Ba3P2S8 [P-3m1] by GGA-PBEsol => onset of strong absorption (10 per μm) 3.187 eV, reflectance at 589 nm 21.82 %, refractive index at 589 nm 2.753, extinction coefficient at 589 nm 0.004, refractive index at 193 nm 2.224, extinction coefficient at 193 nm 1.588